Calculated properties

## β-Si₃N₄(0001) (NH₂: 6.0 nm⁻², NH: 6.0 nm⁻²), band of the twist of NH2 bonded to Hf and Si (mixed with the wag of NH2 bonded to Hf and Si; the higher in wavenumber of 2 such; one mode per cell) at the reacting site after the step N-HfCl2(NH2)* + NH3 → N-HfCl(NH2)2* + HCl (earlier: HfCl4 binds at N-H and loses Cl as HCl, then NH3 replaces the grafted group's Cl with NH2, releasing HCl), computational cell 1.5 nm² in area
r2SCAN+rVV10 results
remark: the product may have lower forms
share of the named motion in the band: 48 %

## aminated monoclinic HfO2(001), with 3.8 bridging NH2 and 3.8 bridging OH per nm², band of the twist of NH2 bonded to two Hf (mixed with the wag of NH2 bonded to two Hf; 2 modes per cell) at the reacting site before the step N-H* + MoO2Cl2 → N-MoO2Cl* + HCl, 1.1 nm² cell
r2SCAN+rVV10 results
share of the named motion in the band: 59 %

## hydroxylated (101) face of α-cristobalite SiO₂ with 4.9 OH nm⁻² present as single silanols, band of the bend of OH bonded to Si (mixed with the Si-O stretch of OH bonded to Si; motion of the slab's own bonds; 2 modes per cell) at the reacting site before the step O-H* + Mo(NMe2)4 → O-Mo(NMe2)3* + HNMe2, computational cell 1.6 nm² in area
r2SCAN+rVV10 results
share of the named motion in the band: 60 %

## bare W(110), band of the bend of CH bonded to two C and W (the 6th highest in wavenumber of 7 such; one mode per cell) at the reacting site after the step aniline → NHPh* + H* (aniline dissociates at a bond to H), 1.1 nm² cell
r2SCAN+rVV10 results
remark: the product may have lower forms
share of the named motion in the band: 60 %

## OH-terminated 4H-SiC(0001) (one OH per surface Si atom), band of the torsion of CH3 bonded to Si (mixed with the skeletal bend at Si bonded to three C and O; 2 modes per cell) at the reacting site after the step O-H* + SiMe3(NMe2) → O-SiMe3* + HNMe2, computational cell 1.0 nm² in area
r2SCAN+rVV10 results
remark: an idealized termination; the product may have lower forms; less sure, as it couples to atoms that were held
share of the named motion in the band: 70 %

## pristine Mo(110) slab, band of the skeletal bend at N bonded to two C and two Mo (mixed with the rock of CH3 bonded to N; symmetric Mo-N stretch of N bonded to two C and two Mo; one mode per cell) at the reacting site before the step NMe2* + H* → HNMe2 (earlier: HNMe2 dissociates at a bond to H), computational cell 1.1 nm² in area
r2SCAN+rVV10 results
share of the named motion in the band: 48 %

## AlN(10-10), with one OH on each top Al and one H on each top N, band of the bend of OH bonded to Al (mixed with the Al-O stretch of OH bonded to Al; 3 modes per cell) at the reacting site before the step O-H* + SiMe3(NMe2) → O-SiMe3* + HNMe2, 0.9 nm² cell
r2SCAN+rVV10 results
share of the named motion in the band: 62 %

## (110)-oriented silicon with hydrogen surface termination outside the reaction site, band of the rock of SiH3 bonded to Si (mixed with the rock of SiH3 bonded to Ge; 2 modes per cell) at the reacting site after the step Si2H6(g) → SiH3* + SiH3* (at two bonded surface atoms (bare Si and bare Ge)), computational cell 1.3 nm² in area
r2SCAN+rVV10 results
remark: the product may have lower forms
share of the named motion in the band: 66 %